Simulation summary

Within r²SCAN+rVV10, CaCoNiSi2 [I-4m2, tetragonal] is found to have a mean density of states in a window of roughly ±0.2 eV centred on EF of 0.679 states/eV per atom.